DFT results

Calculations on a Co dopant on a Pt site (Co_{Pt}) (next to 8 Fe, 2 Ni and 2 Pt) in Fe4Pt3Ni (space group #12) (doped with 8.33% cobalt) with DFT-PBEsol yield a unit-cell edge length a of 8.231 Å, a lattice parameter b of 3.712 Å, a length of lattice vector c of 7.405 Å, a mean dopant–neighbour distance over the 12 closest atoms of 2.561 Å and a ΔV/V (per-atom volumes) of -1.240 %.

With HSE12, we obtain for the (10-10) surface of Li4BaBi2 (space group R-3m) (5.6 Å film) (remark: doubtful: it includes the strain energy of another functional's geometry) a surface energy γ of 0.56 J/m^2.